Computed values

Crystal	Space group	Method	Wavelength at the reflectance minimum [nm]	Reflectance at the dip [%]
Hf2NbC3	No. 164	r2SCAN	660	31
LaCu2Ag2	No. 139	r2SCAN	500	46
VIr	No. 65	r2SCAN	610	61
HfNiSb	No. 187	r2SCAN	650	43
Ba6Au3N2	No. 139	r2SCAN	620	28
CaB12	No. 225	r2SCAN	470	34
Y6BiSe5	No. 12	r2SCAN+rVV10	540	17
RuRhAlSi	No. 216	r2SCAN	510	42
Mg3PdAg2	P4/mmm	r2SCAN	490	67
CaGaSi	P-6m2	r2SCAN	650	27
W2Ru5Ir	No. 38	r2SCAN	690	58
Y2AgZn4Al3	P-4m2	r2SCAN	480	50
Y3Cu4Si4	Immm	r2SCAN	480	35
Ca2MgCu3Ga4	No. 115	r2SCAN	690	73
boron carbide (B13C2)	-	r2SCAN	570	8
Hf2SnSb3	No. 115	r2SCAN	400	50